Simulation summary

- hydroxylated α-cristobalite SiO2(101) (single silanols, 4.9 OH/nm²), O atom (in C4H12NO3Si; bonded to O and C) of the adsorbed product of the step O-SiMe2(NMe2)* + O3 → O-SiMe(NMe2)(OOOMe)* (earlier: SiMe2(NMe2)2 binds at O-H and loses NMe2 as HNMe2), coverage 0.61 per nm²: r2SCAN ΔSCF on r2SCAN+rVV10 geometries (remark: not checked against measurements; the product may have lower forms; less sure, as electrons probably drifted into a level that the hole pulls down) O 1s binding energy shift relative to O bonded to O in gas-phase O3 -2.31 eV, O 1s binding-energy shift due to final-state effects (relative to O bonded to O in O3 gas) -1.42 eV
- bare monoclinic HfO2(001), O atom (bonded to Ru, and to O and Hf of the surface) of intact adsorbed RuO4, coverage 0.95 per nm²: HSE06 ΔSCF on r2SCAN+rVV10 geometries (remark: not checked against measurements; the surface is metastable, as it has a lower form; a bond of the surface opens; less sure, as electrons probably drifted into a level that the hole pulls down) ΔBE(O 1s) vs. O bonded to Ru in RuO4(g) -0.20 eV
- amorphous InGaZnO4 (cooled at 3 K/ps), O atom (neighbours In at 2.06 Å (which has 5 O), Zn at 2.07 Å (5 O), In at 2.19 Å (6 O), In at 2.55 Å (6 O)), defect-free, quenched sample 6: r2SCAN ΔSCF (remark: not checked against measurements; a learned potential made the glass) O 1s core-level binding energy shift relative to the O average in the defect-free film -0.68 eV
- amorphous phase of In-Ga-Zn-O with 2:1:3 cation stoichiometry, O atom (neighbours Ga at 1.78 Å (which has 4 O), Zn at 1.88 Å (4 O), Zn at 1.97 Å (4 O)), defect-free, quenched sample 7: r2SCAN ΔSCF (remark: not checked against measurements; a learned potential made the glass) O 1s core-level binding energy shift relative to the O average in the defect-free film -0.22 eV
- amorphous HfO2 film on amorphous InGaZnO4, O atom (bonded to 1 Sn at 2.07 Å and 3 In at 2.11 to 2.35 Å; bonded to the added Sn; 3.3 Å into the amorphous InGaZnO4 from the interface) at Sn on Ga's site (charge +1; 3.3 Å into the amorphous InGaZnO4 from the interface) in a stack: PBEsol ΔSCF on HSE06 geometries (remark: atoms' shifts narrowly missed their lab check; one small model of the interface; includes a wider rearrangement of the stack) O 1s XPS peak shift toward higher binding energy from the average position inside the amorphous InGaZnO4 before the defect is introduced 0.32 eV, initial-state O 1s CLS vs. the mean line of the defect-free a-InGaZnO4 interior 0.46 eV, final-state contribution to the O 1s core-level shift relative to the mean line inside defect-free amorphous InGaZnO4 -0.14 eV
- amorphous Al2O3 on amorphous InGa3Zn2O8, O atom (bonded to 2 Ga at 1.79 to 1.93 Å and 1 In at 2.15 Å; 4.6 Å from the defect's centre; 4.6 Å into the amorphous InGa3Zn2O8 from the interface) at an O vacancy (charge 0; 6.5 Å into the amorphous InGa3Zn2O8 from the interface) in a stack: HSE06 ΔSCF (remark: atoms' shifts narrowly missed their lab check; one small model of the interface; not converged with the cell's size) O 1s XPS peak shift toward higher binding energy from the average position inside the amorphous InGa3Zn2O8 before the defect is introduced -0.57 eV
- amorphous In-Ga-Zn oxide (In:Ga:Zn = 1:1:2), O atom (neighbours Ga at 1.83 Å (which has 4 O), Zn at 1.91 Å (4 O), In at 2.31 Å (6 O); 2.6 Å from the defect) at interstitial H (charge -1; as H on metal; nearest metals Zn at 1.6 Å, Zn at 1.9 Å, Ga at 2.5 Å, Zn at 2.6 Å and Ga at 3.0 Å): HSE06 ΔSCF on r2SCAN geometries (remark: not checked against measurements; a learned potential made the glass; usually not the lowest form at this charge; without the cell's charged background, about 0.2 eV higher per unit of positive charge) O 1s core-level binding energy shift relative to the O average in the defect-free film -0.82 eV
- amorphous Ga-Zn oxide (Ga:Zn = 2:1), O atom (of a hydroxyl; neighbours Zn at 2.03 Å (which has 4 O), Ga at 2.04 Å (5 O), Zn at 2.15 Å (4 O); H at 0.970 Å; 0.97 Å from the defect) at interstitial H (charge -1; as a hydroxyl; nearest metals Ga at 2.4 Å, Zn at 2.4 Å, Zn at 2.5 Å, Ga at 3.0 Å and Ga at 3.4 Å): r2SCAN ΔSCF (remark: a learned potential made the glass; metals trap two of the electrons; includes a lasting rearrangement of the glass; without the cell's charged background, about 0.2 eV higher per unit of positive charge) O 1s core-level binding energy shift relative to the O average in the defect-free film 1.86 eV